Calculated properties

We ran SevenNet-l3i5+D3(BJ) (machine-learned potential) on BiLi9Sb2 (Immm, no. 71) and found that its aggregate shear-wave velocity V_S is 2.172 km/s and its Debye temperature from elastic wave velocities is 281.9 K.

We ran PBEsol on the (001) surface of CoP (Pnma) (8.2 Å film) and found that its surface energy σ is 1.81 J/m2.

We ran MACE-MPA-0 (machine-learned potential) on S_P in filled skutterudite Fe4LaP12 (1 in 24) and found that its energy of substitution is 0.23 eV.

We ran PBE+D3 on SeTe (C2, no. 5) and found that its highest phonon frequency at q = 0 for the cell used in the calculation is 177.2 1/cm.

We ran LDA on Al_Sn in tin monoselenide (I4/mmm, no. 139) (under +0.75% of biaxial strain in the (001) plane, 25% Al) and found that its theoretical occupied-unoccupied gap is 0.000 eV.

We ran PBEsol on Mo substituting for Bi (site 2 of 4) in Bi2Se (P-3m1) (12.5% Mo) (remark: doubtful: the cells may be in different spin or electronic states, so their differences needn't come from the stated change) and found that its lattice parameter a is 4.067 Å, its cell parameter along the c axis is 24.11 Å, its doped-site bond distance d_avg, averaged over the 6 nearest neighbours is 2.657 Å and its relative change in mean atomic volume is -4.282 %.

We ran MACE-MPA-0 (machine-learned potential) on the (110) surface of Heusler Ni2MnSn (Fm-3m) (6.3 Å film) and found that its surface energy σ is 1.26 J/m2.

We ran PBEsol on the ordered Mg0.8Zn0.2O(110) surface (I4/m, no. 87) (9.4 Å film) and found that its surface energy σ is 1.71 J/m2.

We ran HSE06@PBE on the scheelite-type hafnium germanate(101) surface (8.8 Å film) and found that its VBM depth below vacuum is 7.53 eV.

When the AlFeMo(100) surface (I4mm, no. 107) (5.7 Å film) is calculated with PBEsol (remark: doubtful), the surface energy σ is 3.04 J/m2.

When the GeSi5W3(010) surface (Fmm2, no. 42) (6.8 Å film) is calculated with LDA, the E_vac − E_F is 4.49 eV.

We ran PBE on MgSnO3 (C2/m) and found that its mean nearest-neighbour (NN) distance of magnesium for a coordination number of 4 is 2.032 Å.

When VSnS3Se (P21/m) is calculated with LDA, the net spin moment is 0.07 μ_B/atom.

We ran LDA on the ordered Ni2Ge0.5Si0.5(100) surface (Pmn21, no. 31) (3.7 Å film) and found that its DOS near E_F (about ±0.2 eV) is 0.952 states/eV per atom.

We ran PBE on C substituting for N (site 1 of 3) in GaAl5N6 (P31m) (1 in 18) and found that its total magnetization of the cell is 0.999 μ_B and its maximum site-projected spin moment is 0.282 μ_B.

When neutral V_Nb in C4Hf3Nb (R-3m, no. 166) (32-atom cell, from the pure elements) is calculated with PBE, the E_f is 7.21 eV.

We ran PBE on a neutral F interstitial in Ba2CaWO6 (I4/m) (30-atom cell, from the pure elements) (remark: doubtful: it includes the strain energy of another functional's geometry) and found that its E_f is -0.63 eV.

We ran PBE+D3(BJ) on a sheet of AsIIr (P3m1, no. 156) (2 layers) and found that its mean NN distance is 2.562 Å and its average interlayer spacing is 5.438 Å.

When Fe substituting for Ga in GaAlNP (P3m1) (1 in 9) is calculated with PBEsol, the energy of substitution is 1.45 eV.

We ran PBE+D3(BJ) on As_Se (next to 3 Ta) in MoSe4Ta (P-6m2, no. 187) (1 in 16) and found that its DOS near E_F (about ±0.4 eV) is 0.382 states/eV per atom.

We ran PBEsol on As2CaCo2 (I4/mmm, no. 139) and found that its net spin moment is 0.24 μ_B/atom.

When the tin monosulfide(010) surface (Pnma, no. 62) (8.0 Å film) is calculated with PBEsol, the mean NN distance is 2.557 Å, the extent of the slab's atomic coordinates along the surface normal is 5.906 Å and the shortest interatomic distance is 2.512 Å.

When the (010) surface of Nb3CN2 (Immm) (8.8 Å film) is calculated with optB88-vdW, the E_vac − E_F is 3.59 eV.

When RhCo (P-6m2) is calculated with PBE, the DOS near E_F (about ±0.2 eV) is 1.123 states/eV per atom, the average Fermi velocity is 3.545 10⁵ m/s, the spin polarisation in the vicinity of the Fermi level is -21.38 % and the maximum site-projected spin moment is 1.937 μ_B.

We ran r2SCAN on neutral Li_i in cubic scandium nitride (32-atom cell) and found that its DOS near E_F (about ±0.4 eV) is 0.081 states/eV per atom.

We ran RPBE on the As2In5NP2(11-20) surface (R3m, no. 160) (6.2 Å film) and found that its VBM depth below vacuum is 4.69 eV.

We ran PBE on Au substituting for Ge (next to 1 Se and 5 Te) in Sn4Ge2Se3Te3 (Pm) (1 in 4) (remark: doubtful: it includes the strain energy of another functional's geometry) and found that its energy of substitution is 0.54 eV.

When a neutral Br interstitial in SrHBr (P4/nmm) (24-atom cell) is calculated with TASK (remark: doubtful: a label or description may not fit the structure that was computed), the total magnetization of the cell is 1 μ_B and the maximum site-projected spin moment is 0.063 μ_B.

When Al6As3P2Sb (Cm, no. 8) is calculated with PBEsol, the E_f is -0.41 eV per atom.

When HfS4Sn (C2/m, no. 12) is calculated with rSCAN (remark: doubtful: it includes the strain energy of another functional's geometry), the E_f is -1.11 eV per atom.

When a (100) film of magnesium metagermanate (about 11 Å thick (on the ordered crystal's own axes)) is calculated with PBE, the VBM depth below vacuum is 6.47 eV.

When Ge2HfPt (Pmn21, no. 31) is calculated with PBEsol, the DOS near E_F (about ±0.2 eV) is 0.386 states/eV per atom.